PBEsol run on IrPtNi2Al4 (I4mm) finished: average DOS within approximately ±0.2 eV of the Fermi level = 0.452 states/eV per atom, arithmetic mean of the Voigt and Reuss shear moduli = 61.66 GPa, Young's modulus (Voigt–Reuss–Hill average) = 167.3 GPa, C11 = 305.1 GPa, C12 = 100.6 GPa, C13 = 179.7 GPa
LDA run on Ti6CrGa5 (001) surface (Immm), film 6.0 angstroms in thickness (remark: doubtful) finished: degree of spin polarisation around E_F = 2.98 %
SOGGA11 run on Sr9Al8SnSi18 (P1), middle pair (remark: doubtful: it includes the strain energy of another functional's geometry) finished: pair interaction energy E_int (negative values indicate attraction) = 0.081 eV
r2SCAN run on TiPo (P6_3/mmc), Sn_Po, site fraction 1/18 (remark: doubtful: the cells may differ in a second way, such as a distortion that only some of them made, so their differences needn't come from the stated change) finished: average DOS within approximately ±0.4 eV of the Fermi level = 1.026 states/eV per atom
PBEsol run on Ca4PdPt3In2 (P1) finished: formation enthalpy = -0.83 eV/atom
TM run on Nb2WSe2Te4 (P3m1), neutral W_Te (site 4 of 4), periodic cell with 36 atoms finished: average DOS within approximately ±0.4 eV of the Fermi level = 0.501 states/eV per atom
PBEsol run on Mg7ZnO8 (Cm), neutral Vac_Mg (site 6 of 7), periodic cell with 32 atoms finished: net μ_spin per cell = 2 Bohr magnetons, maximum site-projected spin moment = 0.429 Bohr magnetons
r2SCAN run on LuHCl, C_H in a sheet, site fraction 1/8 finished: lattice constant a = 3.679 angstrom, thickness between the outermost atoms = 6.104 angstrom, avg. dopant–NN distance (4 neighbors) = 2.152 angstrom, change in the in-plane area per atom = 3.009 %
HSE06 run on Ta2AuAl (110) surface (P4/mmm), film 6.0 angstroms in thickness finished: average DOS within approximately ±0.2 eV of the Fermi level = 0.474 states/eV per atom
r2SCAN run on SrPdCuGe2 (I-4m2), (100) surface, 8.6 Å film finished: average DOS within approximately ±0.2 eV of the Fermi level = 0.579 states/eV per atom
PBEsol+DMFT run on La2RhNiB2N2 (P-4m2), neutral Vac_Ni, periodic cell with 32 atoms finished: largest lasting magnetic moment of any d shell in the paramagnetic regime = 0.031 Bohr magnetons, largest instantaneous d-electron local moment = 1.218 Bohr magnetons
r2SCAN+rVV10 run on WMoSTe3 (P21/m), sheet, 2 layers finished: cleavage energy = 0.38 J/m^2
r2SCAN run on Ba7Al10 (R-3m), Zn_Al (site 2 of 3), site fraction 1/20 finished: average DOS within approximately ±0.4 eV of the Fermi level = 0.448 states/eV per atom
r2SCAN run on Mg14ZrNi (P-6m2), neutral Mg vacancy (next to 12 Mg), 32-atom cell finished: mean radial displacement of the defect's first coordination shell (positive outward) = -0.037 angstrom, greatest distance moved by any host atom = 0.153 angstrom
r2SCAN run on SnZnTe2, sheet finished: lattice constant a = 4.293 angstrom, thickness between the outermost atoms = 5.058 angstrom
HSE06 run on PdAgCu4Sn2 (Pm), neutral Vac_Sn (site 2 of 2), periodic cell with 32 atoms finished: average DOS within approximately ±0.4 eV of the Fermi level = 0.255 states/eV per atom